crystal & space group & case & functional & remark & computed band gap [eV] \\
\hline
KMnCl3 & P4/mbm & - & HSE06 hybrid DFT & not the ground state & 3.93 \\
(100)-oriented Ni$_4$ZnO$_5$ surface & C2/m, monoclinic & 4.3 Å slab & HSE06 hybrid DFT & not the ground state; doubtful & 1.41 \\